We ran rev-vdW-DF2 on B$_3$F$_2$LiO$_4$ in P$\bar{4}$ and found that its theoretical monolayer E$_g$,dir − E$_g$ is 0.05 eV, its monolayer ionization potential is 9.06 eV, its vacuum level difference across the freestanding monolayer is 0.00 eV, its theoretical bulk-to-monolayer band-gap widening is 0.15 eV and its net magnetic moment per unit area of a freestanding monolayer is 0 μB per nm².